Computed values

Ba2Pd4As3Sb (P-4m2) / N12 / computed band gap Eg 0.0 eV
LaNiGa5 (P4/mmm) / r2SCAN meta-GGA / volume per atom 19 Å^3/atom
MgMn2HfO6 (R3) / MACE-MPA-0 (machine-learned potential) / min. optical phonon freq. at Γ (imag. as negative) 134.5 cm^-1
Heusler FeCo2Ge (Fm-3m) / DFT (PBEsol) (remark: doubtful: the average over energy may be far from the value at the Fermi level itself, and can even change the other way) / density of electronic states g(E) within roughly 0.2 eV on either side of the Fermi level 1.237 states/eV per atom
BaSrCuAsO (Cm) / SevenNet-0+D3(BJ) (machine-learned potential) / volume per atom 22 Å^3/atom
MgZn2S3 (C222) / r2SCAN meta-GGA / computed band gap Eg 3.1 eV
Bi4As2Se3 (P-3m1), -0.75% uniaxial strain parallel to [1-100] / HSE06+D3 / mean transverse normal strain 0.242 %
Hf3Nb3Ir2 (Pmm2) / r2SCAN meta-GGA / computed band gap Eg 0.0 eV